DFT results

Compound, Space group, System, Method, Remark, Result
interstitial Cl in amorphous In-Ga-Zn oxide (In:Ga:Zn = 1:4:1), -, "at a site where it rests at charge -1 as a chloride ion, with Cl bonded to In at 2.53 Å, In at 2.56 Å, Ga at 2.66 Å, Fermi level at the conduction band minimum, against ½Cl2", r2SCAN, a learned potential made the glass; not checked against measurements; one site in one model, defect formation energy E^f[X^q] for q = -1 -0.87 eV
pseudomorphic V/Rh(110), -, -, r2SCAN+rVV10, this method missed its lab check on wetting; the slab's magnetism may be an artefact, "energy cost per film atom of growing monolayer 1 from strain-free bulk metal (negative when wetting is favoured) -0.88 eV; incremental formation energy per atom of layer 2 vs. unstrained bulk metal 0.40 eV; incremental formation energy per atom of layer 3 vs. unstrained bulk metal -0.22 eV; change in surface free energy from the first ML at 0 K, with the metal chemical potential set to the bulk metal -1.39 J/m²; −E_ads per atom for the first monolayer, relative to free atoms (positive = bound) 5.79 eV; first-monolayer subsurface energy relative to the surface overlayer, per atom (negative if burial is favoured) -0.30 eV"
H-terminated Si(001)-(2×1), -, "band of the Ge-B stretch of BH2 bonded to two Ge (mixed with the skeletal bend at GeH bonded to B, Ge and two Si; the higher in wavenumber of 2 such; one mode per cell) at the reacting site after the step BH3(g) + H* → BH2* + H2(g) (at a surface Ge atom next to Ge), supercell cross-section 2.4 nm²", PBEsol, the product may have lower forms, harmonic vibrational wavenumber ν̃ 586 1/cm
AlRu, "Pm3̄m, #221", "sulfur trapped by the aluminum vacancy, S with 8 Ru and 6 Al neighbors, including Al vacancy formation, chemical potentials from gaseous S₂ for S and the pure element for Al", PBEsol on rescaled r2SCAN geometries, not checked against measurements, heat of solution without zero-point correction 0.19 eV; energy of dissolution (r2SCAN ZPVE included) 0.21 eV
one Cs atom on free-standing graphene with a six-atom hole (one ring) whose 6 rim atoms are replaced by O, -, -, r2SCAN+rVV10, not checked against measurements; leaving the opening costs more, activation energy for penetration of the sheet from the site where it lands 0.33 eV
gas-phase reaction Co(CO)2(NO)(py) → Co(CO)2(NO) + pyridine, -, py: pyridine, ωB97M-V//PBE0-D3(BJ), this method missed its lab check; spin-contaminated, bond dissociation enthalpy (BDE) at 298 K 103.1 kJ mol⁻¹; reaction Gibbs free energy at 298 K and 1 bar 52 kJ mol⁻¹; reaction Gibbs free energy at 500 K and 1 bar 15 kJ mol⁻¹; reaction Gibbs free energy at 700 K and 1 bar -21 kJ mol⁻¹
the reaction Cu(CF3C(O)CC(CF3)O)* → Cu* + CF3C(O)CC(CF3)O* on Cu(111), -, -, harmonic transition-state theory on r2SCAN+rVV10//rev-vdW-DF2, the same calculation in rev-vdW-DF2 missed its lab check on barriers, "log10 of the forward rate constant in s⁻¹ at 200 °C 9.8; log10 of the forward rate constant in s⁻¹ at 300 °C 10.2; log10 of the forward rate constant in s⁻¹ at 400 °C 10.5; log10 kb (s⁻¹ per site, unit coverages) at 300 °C 12.5"
a-In-Zn-O (cation ratio In:Zn = 1:5), -, "O atom (bonded to 1 In and 3 Zn; 2.94 Å from the defect) (the higher in shift of 2 such) at an O vacancy (charge 0; the missing O was bonded to 1 In and 4 Zn; nearest metals Zn at 1.7 Å, Zn at 1.7 Å, In at 2.3 Å, Zn at 2.3 Å and Zn at 2.4 Å)", r2SCAN, not checked against measurements; a learned potential made the glass; it may ionize in a larger cell; with the core hole its sign may differ, "initial-state contribution to the O 1s binding energy shift from the average over O atoms in the defect-free film 0.24 eV; ΔEB(O 1s, initial state) with respect to the same site in the defect-free cell 0.04 eV"
free-standing 2H-WSe₂ monolayer with Sb at the W site, -, -, dielectric-dependent range-separated hybrid r2SCAN, such values missed their lab check, E(+1/0) - E_VBM 0.37 eV; E_CBM - E(+1/0) 2.20 eV; ε(+1/0) vs. vacuum -5.39 eV; E(0/-1) - E_VBM 1.31 eV; E_CBM - E(0/-1) 1.27 eV; ε(0/-1) vs. vacuum -4.46 eV
amorphous InGaZnO4 with 6.9 OH per nm², -, "adsorbed product of the step O-ZrCl3* + H2O → O-ZrCl2(OH)* + HCl (earlier: ZrCl4 binds at O-H and loses Cl as HCl), coverage 0.86 per nm²", r2SCAN on r2SCAN+rVV10 geometries, "one small patch, and a learned potential made the glass; the surface is metastable, as it has a lower form; the product may have lower forms", ΔE_vac relative to the adsorbate-free surface 1.37 eV
HI adsorbed on the Al/Rh-terminated RhAl(110) surface, -, -, rev-vdW-DF2, "some starts fell apart, so it may be short-lived", change in zero-point energy upon adsorption 0.03 eV; net charge of the adsorbed species by Bader analysis 0.12 e; work function change upon adsorption at one adsorbate per 1.01 nm² -0.58 eV; highest adsorbate normal-mode frequency (harmonic approximation) 2013 1/cm
TaN, P-6m2, "free-standing 0.73 nm diameter [10-10] nanowire, 20 atoms per repeat, as Ta10N10", RPBE on rescaled r2SCAN geometries, -, Fermi-level density of states D(EF) after broadening (EF lying in the energy gap) 0.136 states/(eV atom)
RhI adsorbed on Si-terminated MnP-type RhSi(011) (axes b < a < c), -, -, rev-vdW-DF2, -, net charge of the adsorbed species by Bader analysis -0.87 e; work function change upon adsorption at one adsorbate per 1.58 nm² 0.17 eV; highest adsorbate normal-mode frequency (harmonic approximation) 232 1/cm
gas-phase dissociative electron attachment e⁻ + Ru(CO)2(CNMe) → Ru(CO)2 + CNMe⁻ (as loosely held pieces), -, CNMe: methyl isocyanide, r2SCAN-D4//ωB97X-D3(BJ), not checked against measurements, 0 K thermochemical limit for the reaction 2.11 eV
CO on Mo(110), -, cell cross-section 1.12 nm^2, optB88-vdW//rev-vdW-DF2, -, "average binding energy per adsorbate at 0.9 per nm², with negative meaning bound -1.89 eV; average binding energy per adsorbate at 3.6 per nm², with negative meaning bound -1.97 eV; average binding energy per adsorbate at 5.3 per nm², with negative meaning bound -1.88 eV; average binding energy per adsorbate at 7.1 per nm², with negative meaning bound -1.84 eV; average binding energy per adsorbate at 8.9 per nm², with negative meaning bound -1.80 eV; average binding energy per adsorbate at 10.7 per nm², with negative meaning bound -1.78 eV"
ligand exchange reaction [Ga(H₂O)₆]³⁺ + C₆H₄N₃⁻ → [Ga(C₆H₅N₃)(OH)(H₂O)₄]²⁺ + H₂O in water, -, "ligand, in any protonation state: benzotriazole", ωB97M-V/C-PCM//B3LYP-D4 with no outer waters, the same calculation in ωB97M-V/SMD missed its lab check, decadic logarithm of the complexation constant at 25 °C 24.9